First-principles data

crystal  system  theory  remark  result
F-terminated amorphous HfO2 (6.7 F nm⁻²)  HfCl4 adsorbed, in-plane cell area 1.19 nm²  rev-vdW-DF2//r²SCAN+rVV10  not checked against measurements; includes a rearrangement of the surface; one patch of a glass that a learned potential made; the slab has a lower form  molecular adsorption energy (negative if bound) -1.41 eV
a-Ta2O5 (4.7 OH/nm²)  reaction O-H* + Ru(cymene)(chd) → O-Ru(chd)(cymene·H)* (Ru(cymene)(chd) = (1,3-cyclohexadiene)(p-cymene)ruthenium), in-plane cell area 1.27 nm²  r²SCAN+rVV10  not checked against measurements; one patch of a glass that a learned potential made; the slab has a lower form  reaction energy (from the separated reactants to the adsorbed products) -0.51 eV
amorphous WO3 with 4.1 OH per nm² (a model of tungsten's native oxide), carrying the product of O-H* + Mo(NtBu)2(NMe2)2 → O-Mo(NtBu)2(NMe2)* + HNMe2  reaction Mo(NtBu)2(NMe2)* + H2 → MoH(NtBu)2* + HNMe2, 1.46 nm² slab cell, gas phase at 10 Pa  transition-state theory on r²SCAN+rVV10  not checked against measurements; one patch of a glass that a learned potential made; the precursor's own reaction is doubtful  Arrhenius activation energy of the reaction from the adsorbed state (250 °C) 1.35 eV; log10 of the prefactor of the reaction from the adsorbed state in s⁻¹ (250 °C) 10.9; log10 of the rate constant of the reaction from the adsorbed state in s⁻¹ (250 °C) -2.1; log10 of the reverse rate constant in s⁻¹ (250 °C) 1.3; Arrhenius activation energy of desorption of the gaseous product (250 °C) 0.62 eV; log10 of the prefactor of desorption of the gaseous product in s⁻¹ (250 °C) 17.6
Ru(0001), with a quarter layer of O in hcp hollows (2×2)  reaction HfCp(NMe2)3 → Hf(NMe2)3* + C5H5* (HfCp(NMe2)3 = (cyclopentadienyl)tris(dimethylamido)hafnium), 1.01 nm² cell, gas at 10 Pa  transition-state theory on r²SCAN+rVV10  this method missed its lab check on sticking probabilities; crowded by its periodic images; from a constrained structure, not a true saddle; the adsorbed molecule has a nearly broken bond; the product can fall back, so it assumes a further step that takes 1 s; with estimated vibrations  log10 of the net rate per site in s⁻¹, ignoring competing reactions (150 °C) 3.7; log10 of the net rate per site in s⁻¹, ignoring competing reactions (250 °C) 3.8; log10 of the net rate per site in s⁻¹, ignoring competing reactions (350 °C) 3.2; log10 of the net rate per site in s⁻¹, ignoring competing reactions (450 °C) 0.4
bare TiN(100) surface  bis(cyclopentadienyl)cobalt adsorbed, in-plane cell area 1.16 nm²  transition-state theory on r²SCAN+rVV10  not checked against measurements  Arrhenius activation energy of molecular desorption (250 °C) 0.90 eV; log10 of the prefactor of molecular desorption in s⁻¹ (250 °C) 16.9; log10 of the rate constant of molecular desorption in s⁻¹ (150 °C) 6.2; log10 of the rate constant of molecular desorption in s⁻¹ (250 °C) 8.3; log10 of the rate constant of molecular desorption in s⁻¹ (350 °C) 9.7; log10 of the rate constant of molecular desorption in s⁻¹ (450 °C) 10.6
OH-terminated wz-CoO(0001), 5.7 bridge-bonded OH per nm², a model for cobalt's native oxide  reaction MoCl5 → MoCl4* + Cl* at a full inhibitor layer of 3-hexyne (bound by hexyne + H* → C6H11*; 2.8 per nm²), less one molecule per cell,, in-plane cell area 1.40 nm²  HSE06-D3(BJ)//r²SCAN+rVV10  not checked against measurements  transition-state energy (relative to the separated reactants) -3.13 eV; activation barrier (from the adsorbed state) -0.62 eV; shift of the transition-state energy by the inhibitor (inhibited less uninhibited surface, each at its best site) 1.10 eV
clean Cu(111)  (benzene)(1,3-cyclohexadiene)ruthenium adsorbed on a full inhibitor layer of aniline (bound by aniline → C6H6N* + ½ H2; 5.4 per nm²), less one molecule per cell,, 1.48 nm² slab cell, gas phase at 10 Pa  transition-state theory on optB88-vdW//r²SCAN+rVV10  not checked against measurements; with estimated vibrations  log10 of the equilibrium fractional coverage by the intact molecule, ignoring reactions (250 °C) -6.8
4H-SiC(0001), with one H on each top Si atom  reaction Si-H* + MoCl5 → Si-MoCl4* + HCl, 0.98 nm² cell  optB88-vdW//r²SCAN+rVV10  not checked against measurements; on the hexagonally stacked one of this polytype's two terraces  reaction energy (from the separated reactants to the separated products) 1.46 eV
W(110) surface covered by half a monolayer of oxygen on triply coordinated sites in a (2×1) pattern  tetrakis(dimethylamido)hafnium adsorbed on a full inhibitor layer of aniline (bound by aniline → C6H6N* + ½ H2; 3.5 per nm²), less one molecule per cell,, 1.70 nm² slab cell, gas phase at 10 Pa  transition-state theory on rev-vdW-DF2//r²SCAN+rVV10  not checked against measurements; with estimated vibrations  log10 of the equilibrium fractional coverage by the intact molecule, ignoring reactions (250 °C) -7.5
clean Mo(110)  (tert-butylimido)tris(dimethylamido)tantalum adsorbed on a full inhibitor layer of butanethiol (bound by BuSH → C4H9S* + ½ H2; 5.9 per nm²), less one molecule per cell,, in-plane cell area 1.54 nm²  rev-vdW-DF2//r²SCAN+rVV10  not checked against measurements; its electronic state is in doubt  molecular adsorption energy (negative if bound) -0.63 eV
clean Rh(111)  (dimethylamino)trimethylsilane adsorbed, in-plane cell area 0.99 nm²  r²SCAN+rVV10  r2SCAN+rVV10's magnetism here may be an artefact  change in the cell's dipole moment on adsorption (positive if its positive end points outward) 0.83 e Å; change in work function on adsorption -1.53 eV; zero-point correction to the adsorption energy -0.01 eV; harmonic entropy of adsorption (250 °C, 1 bar) -206 J/(mol K)
unpassivated (111)-oriented CoSi2 with a terminal Si-Co-Si trilayer  MoF6 adsorbed, 1.10 nm² slab cell, gas phase at 10 Pa  transition-state theory on optB88-vdW//r²SCAN+rVV10  not checked against measurements; includes a rearrangement of the surface; the adsorbed molecule has a nearly broken bond  log10 of the equilibrium fractional coverage by the intact molecule, ignoring reactions (250 °C) 0.0
F-terminated amorphous Al2O3 (7.2 F nm⁻²)  tricarbonyl(trimethylenemethane)ruthenium adsorbed on a full inhibitor layer of (dimethylamino)trimethylsilane (bound by SiMe3(NMe2) → SiMe3(NMe2)*; 0.9 per nm²), in-plane cell area 1.11 nm²  transition-state theory on optB88-vdW//r²SCAN+rVV10  not checked against measurements; one patch of a glass that a learned potential made; the slab has a lower form; with estimated vibrations  Arrhenius activation energy of molecular desorption (250 °C) 0.97 eV; log10 of the rate constant of molecular desorption in s⁻¹ (150 °C) 6.0; log10 of the rate constant of molecular desorption in s⁻¹ (250 °C) 8.2; log10 of the rate constant of molecular desorption in s⁻¹ (350 °C) 9.7
a-SiO2 (4.1 OH/nm²)  reaction [C8H17O3P]H* + Hf(NMe2)4 → [C8H17O3P]Hf(NMe2)3* + HNMe2 (Hf(NMe2)4 = tetrakis(dimethylamido)hafnium) at a full inhibitor layer of octylphosphonic acid (bound by OctPO3H2 + OH* → PC8H18O3* + H2O; 4.1 per nm²), less one molecule per cell,, in-plane cell area 1.45 nm²  ωB97M-V//r²SCAN+rVV10  not checked against measurements; a higher saddle may lie on the way; an unconfirmed saddle; one patch of a glass that a learned potential made; the reference layer relaxed to a lower form; the slab has a lower form  transition-state energy (relative to the separated reactants) -0.66 eV; activation barrier (from the adsorbed state) 0.31 eV
bare NiSi(010), in the setting Pnma, whose b is the shortest axis  reaction [C4H9S]* + Hf(NMe2)4 → NMe2* + [C4H9S]Hf(NMe2)3 (Hf(NMe2)4 = tetrakis(dimethylamido)hafnium) at a full inhibitor layer of butanethiol (bound by BuSH → C4H9S* + H*; 4.4 per nm²), less one molecule per cell,, 1.13 nm² cell  rev-vdW-DF2//r²SCAN+rVV10  not checked against measurements; other bonds change too; the reference layer relaxed to a lower form; the slab has a lower form  reaction energy (from the separated reactants to the adsorbed products) -0.61 eV; reaction energy (from the separated reactants to the separated products) 0.38 eV
hydroxylated rutile SnO2(110), with 4.7 terminal OH and 4.7 bridging OH per nm²  reaction O-H* + MoCl5 → O-MoCl4* + HCl, 1.29 nm² cell, gas at 10 Pa  transition-state theory on HSE06-D3(BJ)//r²SCAN+rVV10  r2SCAN+rVV10 missed its lab check on sticking probabilities; other bonds change too; sensitive to the slab's thickness; the saddle may be that of another motion  log10 of the reverse rate constant in s⁻¹ (250 °C) 10.0; log10 of the reaction probability per collision (250 °C) 0.0